DFT results

Compound & Case & Functional & Ga-As Wiberg bond order (bond to the leaving group) & Intrinsic atomic orbital charge on the central Ga [e] & Intrinsic atomic orbital charge on the leaving As [e] \\
\hline
the third transition state in the aqueous cleavage of the Ga-As bond of Ga(OH)2(H2O)-AsH2 (a cluster model of GaAs) by H3PO4 & 3 further explicit waters, etchant at 1 mol/L, a path on which the metal first binds the new group; at this point: Ga-As breaks & ωB97M-V/SMD//B3LYP-D4 & 0.32 & 1.26 & 0.24 \\